Relaxed structures from a DFT study of C on B's site next to a vacancy of B in BN (F-43m)

They can include metastable forms, forms that only their symmetry keeps from distorting, and reference structures, such as a clean host or a free molecule. Many lattices were held, and may come from another functional. Learned potentials proposed many of the starting structures, and made any amorphous part.

A supercell with the defect (46 B, 1 C and 48 N atoms, charge +1, net moment 3 μB), relaxed in r2SCAN:
95
Lattice="7.2196 -3.6098 3.6098 7.2196 -1.8049 -5.4147 0 9.0245 -1.8049" pbc="T T T"
B 7.199 1.81 -5.41
B 9.023 3.607 -5.42
B 7.22 5.418 -5.415
B 5.412 7.227 -5.419
N 8.126 -0.904 -4.512
N 6.314 0.906 -4.512
N 9.924 0.898 -4.519
N 8.123 2.691 -4.529
N 11.732 2.712 -4.506
N 6.316 4.515 -4.514
N 9.934 4.509 -4.522
N 4.504 6.327 -4.523
B 9.026 -1.807 -3.604
B 7.22 0.005 -3.608
B 10.83 -0.004 -3.606
B 5.408 1.809 -3.604
B 9.023 1.802 -3.611
B 12.634 1.806 -3.609
B 7.207 3.607 -3.613
B 10.829 3.614 -3.611
B 5.418 5.409 -3.608
B 9.018 5.425 -3.609
B 3.605 7.225 -3.609
N 8.212 4.418 -2.803
N 6.239 6.402 -2.791
N 8.121 -2.707 -2.706
N 11.729 -2.706 -2.701
N 6.315 -0.892 -2.716
N 9.927 -0.903 -2.705
N 13.533 -0.903 -2.703
N 4.51 0.904 -2.705
N 8.123 0.904 -2.708
N 11.731 0.903 -2.708
N 2.71 2.712 -2.706
N 6.318 2.706 -2.706
N 9.931 2.704 -2.712
N 13.538 2.718 -2.716
N 4.516 4.513 -2.708
N 2.71 6.318 -2.707
B 12.628 -3.588 -1.8
B 7.224 -1.805 -1.804
B 10.818 -1.799 -1.795
B 5.414 0.002 -1.804
B 9.025 0.004 -1.806
B 12.628 0.005 -1.801
B 3.608 1.803 -1.805
B 7.221 1.806 -1.802
B 10.828 1.804 -1.805
B 1.81 3.615 -1.823
B 5.42 3.613 -1.815
B 9.02 3.612 -1.794
B 3.61 5.411 -1.812
B 1.808 7.217 -1.802
N 11.736 -4.506 -0.912
N 9.911 -2.706 -0.89
N 4.514 -0.895 -0.896
N 8.122 -0.899 -0.902
N 11.729 -0.901 -0.9
N 2.71 0.901 -0.896
N 6.32 0.894 -0.892
N 9.928 0.905 -0.903
N 0.872 2.687 -0.921
N 4.509 2.698 -0.897
N 8.122 2.71 -0.901
N 2.703 4.503 -0.905
N 9.915 4.526 -0.903
N 0.903 6.316 -0.902
N 4.517 6.312 -0.906
N 6.239 4.428 -0.818
B 10.822 -3.603 0.002
B 5.42 -1.83 0.001
B 9.002 -1.798 0.001
B 0.019 -0.005 0.003
B 3.612 -0.007 0.01
B 7.238 0.003 -0.004
B 10.83 0.005 -0.003
B 1.81 1.787 0.007
B 5.416 1.8 0.006
B 9.027 1.81 -0.003
B 3.61 3.606 -0.002
B 7.226 3.611 -0.001
B 5.418 5.416 -0.024
N 2.71 -0.905 0.906
N 6.352 -0.937 0.937
N 4.522 0.89 0.909
N 8.125 0.902 0.902
N 6.315 2.699 0.913
N 8.123 4.511 0.905
N 8.132 -2.619 0.992
B 9.005 -3.61 1.812
B 3.609 -1.805 1.803
C 7.23 -1.812 1.8
B 5.41 0.002 1.83
B 7.221 1.806 1.809
N 6.353 -2.676 2.675

A supercell with the defect (46 B, 1 C and 48 N atoms, charge +1, net moment 3 μB), relaxed in HSE06:
95
Lattice="7.2196 -3.6098 3.6098 7.2196 -1.8049 -5.4147 0 9.0245 -1.8049" pbc="T T T"
B 7.199 1.808 -5.411
B 9.023 3.607 -5.42
B 7.22 5.418 -5.415
B 5.413 7.227 -5.419
N 8.126 -0.903 -4.512
N 6.314 0.906 -4.512
N 9.924 0.899 -4.519
N 8.123 2.691 -4.529
N 11.733 2.714 -4.506
N 6.317 4.514 -4.514
N 9.934 4.51 -4.522
N 4.505 6.326 -4.521
B 9.027 -1.807 -3.605
B 7.22 0.005 -3.609
B 10.831 -0.004 -3.607
B 5.408 1.808 -3.605
B 9.023 1.801 -3.611
B 12.634 1.806 -3.608
B 7.206 3.602 -3.618
B 10.829 3.614 -3.611
B 5.414 5.407 -3.612
B 9.024 5.427 -3.613
B 3.605 7.225 -3.608
N 8.218 4.413 -2.807
N 6.236 6.406 -2.793
N 8.121 -2.706 -2.706
N 11.729 -2.706 -2.701
N 6.316 -0.892 -2.716
N 9.927 -0.902 -2.705
N 13.534 -0.903 -2.703
N 4.51 0.904 -2.705
N 8.123 0.904 -2.708
N 11.731 0.903 -2.709
N 2.709 2.712 -2.706
N 6.318 2.706 -2.706
N 9.932 2.703 -2.711
N 13.538 2.718 -2.716
N 4.516 4.513 -2.708
N 2.71 6.318 -2.707
B 12.629 -3.588 -1.8
B 7.226 -1.8 -1.808
B 10.819 -1.799 -1.795
B 5.414 0.003 -1.804
B 9.026 0.004 -1.806
B 12.628 0.004 -1.802
B 3.607 1.803 -1.805
B 7.221 1.805 -1.802
B 10.828 1.803 -1.805
B 1.809 3.614 -1.822
B 5.416 3.609 -1.816
B 9.025 3.607 -1.793
B 3.609 5.411 -1.811
B 1.808 7.217 -1.802
N 11.737 -4.507 -0.912
N 9.911 -2.706 -0.89
N 4.514 -0.895 -0.894
N 8.122 -0.899 -0.902
N 11.729 -0.901 -0.9
N 2.71 0.9 -0.896
N 6.32 0.894 -0.892
N 9.928 0.905 -0.902
N 0.868 2.685 -0.924
N 4.509 2.698 -0.898
N 8.123 2.709 -0.901
N 2.703 4.503 -0.905
N 9.915 4.525 -0.902
N 0.903 6.316 -0.901
N 4.517 6.313 -0.905
N 6.236 4.426 -0.814
B 10.822 -3.603 0.002
B 5.417 -1.824 0.004
B 9.003 -1.797 0.003
B 0.019 -0.003 0.003
B 3.612 -0.005 0.01
B 7.238 0.003 -0.003
B 10.83 0.004 -0.003
B 1.81 1.787 0.006
B 5.416 1.8 0.006
B 9.028 1.809 -0.002
B 3.609 3.607 -0.002
B 7.228 3.607 0.004
B 5.415 5.419 -0.018
N 2.71 -0.904 0.906
N 6.354 -0.938 0.939
N 4.522 0.891 0.909
N 8.125 0.902 0.903
N 6.317 2.699 0.913
N 8.124 4.511 0.906
N 8.128 -2.618 0.993
B 9.006 -3.608 1.813
B 3.609 -1.804 1.803
C 7.23 -1.81 1.802
B 5.41 0.002 1.829
B 7.221 1.806 1.81
N 6.354 -2.673 2.674

A supercell with the defect (46 B, 1 C and 48 N atoms, charge +1, net moment 3 μB), relaxed in PBEsol:
95
Lattice="7.2196 -3.6098 3.6098 7.2196 -1.8049 -5.4147 0 9.0245 -1.8049" pbc="T T T"
B 7.199 1.81 -5.409
B 9.023 3.607 -5.418
B 7.219 5.418 -5.415
B 5.412 7.226 -5.419
N 8.125 -0.903 -4.512
N 6.314 0.905 -4.512
N 9.924 0.898 -4.518
N 8.124 2.691 -4.53
N 11.731 2.712 -4.506
N 6.316 4.515 -4.515
N 9.934 4.508 -4.523
N 4.503 6.327 -4.524
B 9.026 -1.808 -3.605
B 7.221 0.004 -3.608
B 10.83 -0.005 -3.606
B 5.41 1.809 -3.604
B 9.022 1.803 -3.611
B 12.633 1.806 -3.61
B 7.21 3.612 -3.608
B 10.827 3.614 -3.611
B 5.422 5.412 -3.606
B 9.013 5.421 -3.605
B 3.605 7.225 -3.61
N 8.206 4.422 -2.798
N 6.243 6.397 -2.788
N 8.12 -2.707 -2.707
N 11.728 -2.707 -2.702
N 6.314 -0.892 -2.717
N 9.926 -0.903 -2.705
N 13.532 -0.903 -2.704
N 4.51 0.903 -2.706
N 8.123 0.903 -2.708
N 11.729 0.903 -2.709
N 2.71 2.712 -2.705
N 6.319 2.705 -2.706
N 9.93 2.704 -2.712
N 13.537 2.718 -2.717
N 4.515 4.513 -2.707
N 2.709 6.318 -2.708
B 12.629 -3.59 -1.802
B 7.222 -1.81 -1.802
B 10.818 -1.801 -1.796
B 5.414 0.001 -1.804
B 9.025 0.003 -1.806
B 12.628 0.005 -1.801
B 3.608 1.802 -1.806
B 7.22 1.806 -1.802
B 10.827 1.804 -1.804
B 1.809 3.614 -1.821
B 5.424 3.616 -1.813
B 9.014 3.615 -1.797
B 3.61 5.411 -1.812
B 1.807 7.217 -1.803
N 11.736 -4.507 -0.913
N 9.911 -2.707 -0.89
N 4.513 -0.895 -0.897
N 8.121 -0.9 -0.902
N 11.729 -0.902 -0.9
N 2.711 0.902 -0.896
N 6.319 0.893 -0.892
N 9.928 0.904 -0.903
N 0.871 2.688 -0.921
N 4.508 2.697 -0.896
N 8.121 2.708 -0.901
N 2.703 4.503 -0.905
N 9.915 4.526 -0.904
N 0.903 6.316 -0.902
N 4.516 6.312 -0.906
N 6.244 4.431 -0.824
B 10.823 -3.604 0.001
B 5.423 -1.834 -0.002
B 9.003 -1.8 -0.001
B 0.017 -0.004 0.002
B 3.612 -0.008 0.01
B 7.237 0.002 -0.003
B 10.831 0.005 -0.004
B 1.809 1.788 0.006
B 5.416 1.8 0.005
B 9.026 1.81 -0.003
B 3.611 3.607 -0.002
B 7.223 3.613 -0.007
B 5.422 5.413 -0.027
B 3.609 7.219 -0.003
N 2.709 -0.905 0.905
N 6.353 -0.938 0.937
N 4.521 0.89 0.908
N 8.124 0.902 0.903
N 6.314 2.698 0.913
N 8.123 4.511 0.905
N 8.139 -2.612 0.999
B 9.005 -3.612 1.811
C 7.23 -1.811 1.8
B 5.411 0 1.828
B 7.222 1.806 1.809
N 6.354 -2.675 2.674

A supercell with the defect (46 B, 1 C and 48 N atoms, charge +1, net moment 3 μB), relaxed in RPBE:
95
Lattice="7.2196 -3.6098 3.6098 7.2196 -1.8049 -5.4147 0 9.0245 -1.8049" pbc="T T T"
B 7.199 1.811 -5.409
B 9.023 3.608 -5.419
B 7.219 5.418 -5.415
B 5.412 7.226 -5.419
N 8.125 -0.903 -4.512
N 6.314 0.905 -4.512
N 9.924 0.899 -4.518
N 8.124 2.691 -4.529
N 11.731 2.712 -4.506
N 6.316 4.515 -4.514
N 9.934 4.509 -4.522
N 4.504 6.327 -4.523
B 9.026 -1.808 -3.604
B 7.221 0.004 -3.608
B 10.83 -0.005 -3.606
B 5.41 1.809 -3.604
B 9.022 1.803 -3.611
B 12.633 1.806 -3.61
B 7.209 3.611 -3.609
B 10.827 3.614 -3.611
B 5.421 5.411 -3.606
B 9.014 5.423 -3.605
B 3.605 7.224 -3.609
N 8.204 4.425 -2.796
N 6.246 6.394 -2.785
N 8.12 -2.707 -2.707
N 11.728 -2.707 -2.702
N 6.315 -0.893 -2.716
N 9.926 -0.903 -2.705
N 13.533 -0.903 -2.704
N 4.51 0.903 -2.706
N 8.123 0.903 -2.708
N 11.73 0.904 -2.709
N 2.71 2.712 -2.705
N 6.319 2.705 -2.706
N 9.93 2.704 -2.712
N 13.537 2.717 -2.716
N 4.515 4.513 -2.707
N 2.709 6.318 -2.708
B 12.629 -3.59 -1.801
B 7.222 -1.81 -1.802
B 10.818 -1.8 -1.796
B 5.414 0.001 -1.804
B 9.025 0.003 -1.806
B 12.628 0.005 -1.801
B 3.608 1.802 -1.806
B 7.22 1.806 -1.802
B 10.827 1.804 -1.804
B 1.809 3.614 -1.821
B 5.424 3.616 -1.814
B 9.015 3.615 -1.796
B 3.61 5.411 -1.812
B 1.807 7.217 -1.803
N 11.736 -4.507 -0.912
N 9.911 -2.707 -0.89
N 4.513 -0.896 -0.896
N 8.121 -0.9 -0.902
N 11.729 -0.902 -0.9
N 2.71 0.901 -0.897
N 6.319 0.894 -0.892
N 9.928 0.904 -0.903
N 0.873 2.689 -0.92
N 4.509 2.697 -0.897
N 8.122 2.709 -0.901
N 2.703 4.503 -0.905
N 9.915 4.526 -0.903
N 0.903 6.316 -0.902
N 4.516 6.312 -0.906
N 6.246 4.434 -0.827
B 10.823 -3.604 0.001
B 5.423 -1.833 -0.002
B 9.003 -1.8 -0.001
B 0.017 -0.004 0.002
B 3.612 -0.008 0.01
B 7.237 0.002 -0.003
B 10.831 0.005 -0.004
B 1.809 1.788 0.006
B 5.416 1.8 0.005
B 9.027 1.81 -0.003
B 3.611 3.607 -0.002
B 7.224 3.614 -0.006
B 5.421 5.413 -0.027
B 3.609 7.219 -0.003
N 2.709 -0.905 0.905
N 6.351 -0.936 0.935
N 4.521 0.89 0.908
N 8.124 0.902 0.903
N 6.314 2.699 0.912
N 8.123 4.511 0.905
N 8.136 -2.619 0.992
B 9.005 -3.612 1.81
C 7.23 -1.812 1.799
B 5.41 0.001 1.828
B 7.221 1.807 1.809
N 6.352 -2.677 2.675
